cubic Y2Mo2O7 in Fd-3m, under biaxial strain of +2% in the (001) plane
functional: HSE
calculated band gap: 0.00 eV